Calculations on the aqueous cleavage of the Si-N bond of SiF3-N(SiH3)2 (a cluster model of silicon nitride) by HF (1 further explicit water, etchant at 1 mol/L, associative path) with r2SCAN-D4/SMD//B3LYP-D4 (remark: this method missed its lab check; no saddle was found, so a constrained structure stands in for it) yield a ΔG(TS4) vs. separated reactants (Si–N cleavage, 25 °C) of -3.5 kJ mol⁻¹. Calculations on Si–O bond cleavage by H2O in the tin silicate cluster SiF$_3$-OSn(OH)$_3$ in aqueous solution (3 additional explicit water molecules, pure water, associative mechanism) with ωB97M-V/SMD//B3LYP-D4 (remark: this method missed its lab check; no saddle was found, so a constrained structure stands in for it; includes the metal's uptake of water; the metal may hold too few waters; forms with a further bridge, which can be much lower, were left out) yield a ΔG(TS4) vs. separated reactants (Si–O cleavage, 25 °C) of -19.0 kJ mol⁻¹. Calculations on the aqueous cleavage of the Si-Si bond of SiF3-Si(OH)3 (a cluster model of silicon) by F⁻ (3 further explicit waters, etchant at 1 mol/L, associative path) with PBE0-D3(BJ)/SMD//B3LYP-D4 (remark: this method missed its lab check) yield a free energy of the fourth TS referenced to the isolated reactants, Si-O forming, H transferred, T = 25 °C of 69.6 kJ mol⁻¹, a ΔG$_{INT4}$ relative to infinitely separated reactants (bond cleaved, new group on the centre), 25 °C of 34.5 kJ mol⁻¹, a free energy ΔG of the fifth activated complex (2 hydrogen transfers) relative to the separate reactants at 25 °C of 38.2 kJ mol⁻¹ and a Gibbs free energy change from the separated reactants to the product complex at 25 °C of -143.0 kJ mol⁻¹. With ωB97M-V/C-PCM//B3LYP-D4, we obtain for Si–N bond cleavage in SiF$_3$-N(CH$_3$)$_2$ (a cluster model of SiCN) by H$_3$PO$_4$ in aqueous solution (associative pathway, 3 additional explicit waters, etchant concentration 1 mol/L) (remark: this method missed its lab check; no saddle was found, so a constrained structure stands in for it) a ΔG(TS4) vs. separated reactants (Si–N cleavage, 25 °C) of 7.3 kJ mol⁻¹. With PBE0-D3(BJ)/SMD//B3LYP-D4, we obtain for the aqueous-phase F⁻ attack that cleaves the Si–N bond of the SiN_x model cluster SiF$_3$-N(SiH$_3$)$_2$ (A-type (associative) path, +1 explicit H2O, 1 M etchant) (remark: this method missed its lab check; with so few waters the separated reactants lie too high, so the etchant seems too reactive) a ΔG(TS4) vs. separated reactants (Si–N cleavage, 25 °C) of -53.7 kJ mol⁻¹ and a Gibbs free energy change from the separated reactants to the product complex at 25 °C of -86.1 kJ mol⁻¹. With PBE0-D3(BJ)/SMD//B3LYP-D4, we obtain for aqueous-phase rupture of the Si–O linkage by H$_3$PO$_4$ in gallium silicate modeled as the cluster SiF$_3$-OGa(OH)$_2$(H$_2$O) (associative pathway, 3 additional explicit waters, etchant concentration 1 mol/L) (remark: this method missed its lab check; in ωB97M-V/SMD it lies below a neighboring minimum, so is no barrier from that side; includes the metal's uptake of water; the metal may hold too few waters; forms with a further bridge, which can be much lower, were left out) a free energy of TS4 (2 hydrogen transfers) relative to the isolated reactants at 25 °C of -5.6 kJ mol⁻¹. With ωB97M-V/C-PCM//B3LYP-D4, we obtain for the H$_3$PO$_4$-induced splitting of the Si–N bond in a water-solvated silicon nitride cluster (Si(NH$_2$)$_2$(OH)-NHSiH$_3$) (no further explicit solvent waters, etchant at 1 M, associative pathway) (remark: this method missed its lab check) a ΔG(TS4) vs. separated reactants (Si–N cleavage, 25 °C) of -19.6 kJ mol⁻¹ and a Gibbs free energy change from the separated reactants to the product complex at 25 °C of -48.8 kJ mol⁻¹. With r2SCAN-D4/SMD//B3LYP-D4, we obtain for Si–O bond cleavage in SiF$_3$-OSiH$_3$ (a cluster model of SiO$_2$) by H$_3$PO$_4$ in aqueous solution (associative pathway, 4 additional explicit waters, etchant concentration 1 mol/L) (remark: this method missed its lab check) a G(TS4) − G(separated reactants) for H transfer at 25 °C of 22.3 kJ mol⁻¹, a free energy ΔG of the fourth reaction intermediate referenced to infinitely separated reactants (adduct, 25 °C) of 15.1 kJ mol⁻¹, a free energy of TS5 (Si-O bond breaking) at 25 °C with respect to the separated reactants of 37.1 kJ mol⁻¹ and a Gibbs free energy change from the separated reactants to the product complex at 25 °C of 22.2 kJ mol⁻¹. With r2SCAN-D4/SMD//B3LYP-D4, we obtain for cleavage of Ge-O in Ge(OH)$_3$-OGe(OH)$_3$ by HOOC-COOH in water, Ge(OH)$_3$-OGe(OH)$_3$ being a cluster model of GeO$_2$ (associative pathway, 3 additional explicit waters, etchant concentration 1 mol/L) (remark: this method missed its lab check) a G(TS4) − G(separated reactants) for H transfer at 25 °C of 0.6 kJ mol⁻¹, a free energy ΔG of the fourth reaction intermediate referenced to infinitely separated reactants (adduct, 25 °C) of -1.0 kJ mol⁻¹, a free energy ΔG of the fifth activated complex (2 hydrogen transfers) relative to the separate reactants at 25 °C of 12.2 kJ mol⁻¹, a ΔG of the fifth intermediate (adduct) vs. separated reactants at 25 °C of 8.2 kJ mol⁻¹ and a Gibbs free energy change from the separated reactants to the product complex at 25 °C of -4.1 kJ mol⁻¹. Calculations on water-mediated scission of the Si-Si σ bond in SiF$_3$-SiF$_3$ in the aqueous phase (silicon cluster model) (3 additional explicit water molecules, pure water, associative mechanism) with r2SCAN-D4/SMD//B3LYP-D4 (remark: this method missed its lab check; in ωB97M-V/SMD it lies below a neighboring minimum, so is no barrier from that side) yield a G(TS4) − G(separated reactants) for H transfer at 25 °C of -4.5 kJ mol⁻¹. With ωB97M-V/C-PCM//B3LYP-D4, we obtain for HF$_2$⁻-mediated Si–N bond scission in the SiCN model cluster SiF$_3$-NHSi(CH$_3$)$_3$ in water (associative pathway, 3 additional explicit waters, etchant concentration 1 mol/L) (remark: this method missed its lab check) a Gibbs free energy of TS4 (Si–N cleavage and H transfer) relative to the separated reactants at 25 °C of -10.5 kJ mol⁻¹ and a Gibbs free energy change from the separated reactants to the product complex at 25 °C of -77.4 kJ mol⁻¹. Calculations on the aqueous reaction GeF$_3$-OSi(OH)$_3$ + F⁻ (Ge–O cleavage, Ge silicate cluster model) (associative pathway, 3 additional explicit waters, etchant concentration 1 mol/L) with LC-ωPBE-D3(BJ)/SMD//B3LYP-D4 (remark: this method missed its lab check) yield a ΔG(TS4) vs. separated reactants (Ge–O cleavage, 25 °C) of -41.8 kJ mol⁻¹ and a Gibbs free energy change from the separated reactants to the product complex at 25 °C of -72.4 kJ mol⁻¹. Calculations on aqueous HF-mediated cleavage of Si-O in SiF$_3$-OAl(OH)$_3$⁻, a cluster mimicking Al silicate (associative pathway, 3 additional explicit waters, etchant concentration 1 mol/L) with LC-ωPBE-D3(BJ)/SMD//B3LYP-D4 (remark: this method missed its lab check; in ωB97M-V/SMD it lies below a neighboring minimum, so is no barrier from that side; includes the metal's uptake of water; the metal may hold too few waters; forms with a further bridge, which can be much lower, were left out) yield a G(TS4) − G(separated reactants) for H transfer at 25 °C of -10.1 kJ mol⁻¹. Calculations on the Si(SiH$_3$)F$_2$-SiH$_3$ + HO$_2$⁻ reaction in water (Si–Si bond oxidation, silicon cluster model) (1 further explicit water, etchant at 1 mol/L, multistep oxidation) with ωB97M-V/C-PCM//B3LYP-D4 (remark: this method missed its lab check; with so few waters the separated reactants lie too high, so the etchant seems too reactive) yield a Gibbs energy of the fourth transition state relative to the separated reactants (2 Si-O bonds form, Si-Si breaks, O-O breaks and H transfer, 25 °C) of -48.5 kJ/mol and a Gibbs free energy change from the separated reactants to the product complex at 25 °C of -632.8 kJ mol⁻¹. Calculations on the NH$_3$-induced splitting of the Si–N bond in a water-solvated silicon nitride cluster (Si(NH$_2$)$_3$-NH$_2$) (associative pathway, 3 additional explicit waters, etchant concentration 1 mol/L) with DLPNO-CCSD(T)/CBS//B3LYP-D4 plus ωB97M-V/SMD solvation (remark: this method missed its lab check; in ωB97M-V/SMD it lies below a neighboring minimum, so is no barrier from that side) yield a ΔG(TS4) vs. separated reactants (Si–N cleavage, 25 °C) of 59.3 kJ mol⁻¹. Calculations on the aqueous oxidation of the Al-P bond of Al(OH)2(H2O)-PH2 (a cluster model of AlP) by H2O2 (3 further explicit waters, etchant at 1 mol/L, multistep oxidation) with ωB97M-V/C-PCM//B3LYP-D4 (remark: this method missed its lab check; probably too high, as this functional overestimates saddles with a long O-O bond; includes the metal's uptake of water; the metal may hold too few waters) yield a Gibbs energy of the fourth transition state relative to the separated reactants (P-O forms, Al-P breaks, O-O breaks and H transfer, 25 °C) of 15.3 kJ/mol. Calculations on the breaking of the Si-O bond of SiF$_2$-O by H$_3$PO$_4$ under aqueous conditions in strained SiO$_2$ modeled as the cyclic cluster SiF$_2$O(SiH$_2$O) (associative pathway, 3 additional explicit waters, etchant concentration 1 mol/L) with LC-ωPBE-D3(BJ)/SMD//B3LYP-D4 (remark: this method missed its lab check; in ωB97M-V/SMD it lies below a neighboring minimum, so is no barrier from that side) yield a G(TS4) − G(separated reactants) for H transfer at 25 °C of -27.7 kJ mol⁻¹.